Computed values

Formula & Space group & Theory & E_f [eV per atom] \\
\hline
Ga2PtY5 & Pbam & r2SCAN & -0.7 \\
H6Si2O & P212121 & r²SCAN+rVV10 & -0.5 \\
Al2LaZn9 & I4_1/amd & r2SCAN & -0.2 \\
BiCrS2 & P2/c & r2SCAN & -0.8 \\